La4Si2O7Se3 [I41/amd, #141] by DFT (r2SCAN) => V/N 17.4 Å³ per atom
BiYS3 [Pnma, #62] by r2SCAN+rVV10 => V/N 23.1 Å³ per atom
Ca2AlNbO6 [P21/c] by DFT (r2SCAN) => V/N 11.1 Å³ per atom
Al3BC [P3m1] by DFT (r2SCAN) => V/N 12.3 Å³ per atom
Pb2Zr4Sc2C5 [P-3m1, #164] by DFT (r2SCAN) => V/N 16.1 Å³ per atom
AlPdHgKS4 [I-4, #82] by hybrid DFT (HSE06) => V/N 22.4 Å³ per atom
Lu2MoO6 [P321] by r2SCAN+U => V/N 12.8 Å³ per atom
CoCu5As2Se4 [P-6m2, #187] by DFT (r2SCAN) => V/N 19.9 Å³ per atom
SnCd12Sr5As12 [P-31m, #162] by r2SCAN+rVV10 => V/N 25.2 Å³ per atom
CaLa2HfO6 [P21/c] by DFT (r2SCAN) => V/N 14.4 Å³ per atom
MoTeO6 [R-3, #148] by r2SCAN+U => V/N 12.1 Å³ per atom
Al2Cd2Hf8N5 [P-3m1, #164] by DFT (r2SCAN) => V/N 15.2 Å³ per atom
BaTl2Te2 [R-3m, #166] by optB86b-vdW => V/N 38.4 Å³ per atom
SbAsSeS2 [P21/c, #14] by r2SCAN+D4 => V/N 26.2 Å³ per atom
IrPt7O15F [R3, #146] by HSEsol => V/N 9.6 Å³ per atom
NiTaTe2 [Pmna, #53] by DFT (r2SCAN) => V/N 23.7 Å³ per atom